| crystal | symmetry | case | theory | result |
|---|---|---|---|---|
| MnNiAc$_{2}$O$_{6}$ | I4/mmm | - | r2SCAN+U | magnetic moment 0.0 μB per atom |
| Ac$_{3}$YTe$_{6}$ | R$\bar{3}$c | - | r2SCAN+rVV10 | V/N 36 Å³ per atom |
| CaAlTeI2 | P3m1 | no spin | r2SCAN+rVV10 | formation energy -1.3 eV per atom |
| Ba2OSe | Pmmn | - | DFT-r2SCAN | magnetic moment 0.0 μB per atom |